Simulation summary

At the DFT (PBEsol) level, a neutral Si vacancy in FeB-type hafnium monosilicide [#62] (32 atoms/cell) shows a mean radial displacement of the defect's first coordination shell (positive outward) of -0.029 Å and a maximum change in position of a host atom of 0.111 Å.

According to DFT (PBEsol), a neutral Ti vacancy in TiSi2O6 [C222] (36-atom cell) has a mean radial displacement of the defect's first coordination shell (positive outward) of -0.110 Å and a maximum change in position of a host atom of 0.120 Å.

At the DFT (PBEsol) level, a neutral C vacancy (site 2 of 3) in Si2GeC [#1] (36 atoms/cell) shows a mean radial displacement of the defect's first coordination shell (positive outward) of -0.073 Å and a maximum change in position of a host atom of 0.413 Å.

According to DFT (PBEsol), a neutral Sn vacancy in SnSiGe2 [#156] (36 atoms/cell) has a mean radial displacement of the defect's first coordination shell (positive outward) of -0.657 Å and a maximum change in position of a host atom of 0.760 Å.

At the r2SCAN meta-GGA level, a neutral N vacancy (next to 6 Hf) in ZrHf3N4 [#221] (32 atoms/cell) shows a mean radial displacement of the defect's first coordination shell (positive outward) of -0.035 Å and a maximum change in position of a host atom of 0.045 Å.

At the r2SCAN meta-GGA level, a neutral Zr vacancy in zirconium disilicide (ZrSi2) [#63] (30 atoms/cell) shows a mean radial displacement of the defect's first coordination shell (positive outward) of -0.113 Å and a maximum change in position of a host atom of 0.184 Å.

At the r2SCAN meta-GGA level, a neutral Mg vacancy in ZnMgO2 [#26] (32 atoms/cell) shows a mean radial displacement of the defect's first coordination shell (positive outward) of 0.268 Å and a maximum change in position of a host atom of 0.542 Å.

According to DFT (PBEsol), neutral antisite Al on the As sublattice (next to 3 Al and 1 Ga) in AlGaAs2 [#156] (biaxial ε_∥ = -0.8% on (0001), 36 atoms/cell) has a mean radial displacement of the defect's first coordination shell (positive outward) of 0.068 Å and a maximum change in position of a host atom of 0.124 Å.

At the DFT (PBE) level, a neutral B vacancy in molybdenum tetraboride (MoB4) [#71] (25 atoms/cell) shows a mean radial displacement of the defect's first coordination shell (positive outward) of 0.139 Å and a maximum change in position of a host atom of 0.235 Å.

At the DFT (PBEsol) level, a neutral Ag vacancy in silver iron oxide (AgFeO2) [#166] (28 atoms/cell) shows a mean radial displacement of the defect's first coordination shell (positive outward) of 0.011 Å and a maximum change in position of a host atom of 0.030 Å.

According to DFT (PBE), a neutral N vacancy (site 3 of 8) in GeSi5N8 [#6] (28 atoms/cell) has a mean radial displacement of the defect's first coordination shell (positive outward) of -0.129 Å and a maximum change in position of a host atom of 0.368 Å.

According to DFT (PBEsol), a neutral Hf vacancy (next to 2 C and 4 N) in Hf4CN3 [#65] (32 atoms/cell) has a mean radial displacement of the defect's first coordination shell (positive outward) of 0.085 Å and a maximum change in position of a host atom of 0.105 Å.